DFT results

| compound | method | remark | Ru-C distance in the transition state (breaking bond) [Å] | C-H distance in the transition state (forming bond) [Å] | magnitude of the transition state's imaginary frequency (rigid slab) [cm-1] | net Bader charge on the adsorbate in the transition state [e] | zero-point correction to the forward barrier [eV] |
|---|---|---|---|---|---|---|---|
| reaction RuO(CH3)F3* + H* → RuOF3* + CH4* on the Ru(0001) surface | rev-vdW-DF2 | a much lower path may exist; the saddle is mainly another motion than the bond's breaking | 2.10 | 2.08 | 37 | -1.68 | 0.08 |